Calculated properties

mBJ gives CuAgHgSiTe4 (I-4) a hole effective mass m_h* harmonically averaged over directions of 0.221 m₀.
r²SCAN gives S3Se2TeTl3Y3 (Cm, #8) a hole effective mass m_h* harmonically averaged over directions of 0.348 m₀ and a maximum zone-centre vibrational frequency of the computational cell of 242.0 1/cm.
GGA-PBEsol predicts that KLaSe2 (R-3m) has a hole effective mass m_h* harmonically averaged over directions of 0.603 m₀.
rVV10 predicts that HgIO2P (P21/m, #11) (remark: doubtful: it relaxed to a cell whose proportions differ from the given one's by over 8%) has a hole effective mass m_h* harmonically averaged over directions of 1.077 m₀ and a maximum zone-centre vibrational frequency of the computational cell of 861.6 1/cm.